Q: What does HSE06 on r2SCAN+rVV10 geometries give for polar orthorhombic (Pca21) ZrO2 with Al on 6.25% of the cation sites and compensating vacancies on 1.56% of the O sites, with the dopants filling adjacent cation planes in turn, normal to the polar phase's b axis (stress-free Zr30Al2O63 supercell, uniform polarization switching through the Pbcm phase, oxygen passing through the cation planes)?
A: The theoretical band gap (at the transition state) is 4.82 eV.

Q: What does r2SCAN give for the zirconium–hydrogen complex (Zr_{Si}–H_{i}) in α-quartz SiO2 (energetically preferred configuration in each charge state) (remark: not checked against measurements)?
A: The relaxation volume (charge +1, Fermi level at the valence band top) is 17.7 Å³, the relaxation volume (charge +1, Fermi level at the conduction band bottom) is 32.7 Å³, the slope of the formation energy with tensile biaxial strain in the (001) plane (charge +1, Fermi level at the valence band top) is -69 meV/%, the slope of the formation energy with tensile strain under uniaxial stress along [100] (charge +1, Fermi level at the valence band top, minimum over orientations) is -77 meV/% and the slope of the formation energy with tensile strain under uniaxial stress along [100] (charge +1, Fermi level at the valence band top, maximum over orientations) is 31 meV/%.

Task: estimate the HSE06 result for nitrogen on the tellurium site (NTe) in alpha-GeTe (#160) (remark: a further charge may be stable; this method missed its lab check).
Answer: lowest stable charge -3 e

Task: estimate the RPBE result for InAs (F-43m) (in shear on (111) along [11-2], other stresses relaxed) (remark: not checked against measurements).
Answer: engineering shear strain at the peak stress 35 %

Task: estimate the r2SCAN+rVV10 result for the band of the bend of CH bonded to two C and Ru (the 4th highest in wavenumber of 5 such; 2 modes per cell) at the reacting site after the step O-H* + RuCp2 → O-Ru(C5H5)* + CpH on hydroxylated α-Al2O3(0001) with a bridging OH density of 15.3 nm⁻² (cell covering 1.4 square nanometres) (remark: such values missed their lab check in r2SCAN+rVV10; the product may have lower forms).
Answer: harmonic wavenumber (intensity-weighted mean) 874 cm-1

Q: What does PBEsol give for the band of the wag of BH2 bonded to two Ge (one mode per cell) at the reacting site after the step B2H6(g) → BH3* + BH3(g) (at the two atoms of one dimer (bare Ge and bare Ge)) on Ge(001)-(2×1):H surface (termination intact outside the sites involved) (cell covering 2.6 square nanometres) (remark: not checked against measurements; the product may have lower forms)?
A: The infrared intensity (per cell, field normal to the surface) is 0.6 km/mol.

Task: estimate the CCSD(T)//ωB97X-D3(BJ) result for the gas-phase dissociation FeBr2(CO)2 → FeBr2(CO) + CO (remark: not checked against measurements).
Answer: bond dissociation energy at 0 K 0.61 eV

Task: estimate the r2SCAN ΔSCF on r2SCAN+rVV10 geometries result for a C atom (in C2H5Zn; bonded to 2 H, C and Zn) of the adsorbed product of the step S-H* + ZnEt2 → S-ZnEt* + C2H6 on zinc-blende ZnS(110), with one H2S for each top Zn, a third of them split into SH and H (coverage 0.82 per nm²) (remark: its lab check passed, but had no case like this; the surface is metastable, as it has a lower form; the product may have lower forms).
Answer: core-level C 1s binding energy (from the vacuum level of the adsorbate-free surface, calibrated to one measured line) 287.46 eV